HSE06 run on hexagonal La2O3 (P-3m1), Zn on La's site, charge +2, spin 3/2, about C3v symmetry, nucleus: La with 7 O at 2.34 to 2.76 Å, 2.75 Å from the atom with the most spin, mean of 3 alike (remark: a lower, rearranged state exists; the ground state is unsure; the isotropic part lacks core polarization) finished: smallest-magnitude principal value of the HFC tensor A(¹³⁹La) = -6.59 MHz, intermediate-magnitude principal value of the ¹³⁹La hyperfine tensor = -8.21 MHz, eigenvalue of the ¹³⁹La hyperfine interaction tensor with the largest absolute value = -8.71 MHz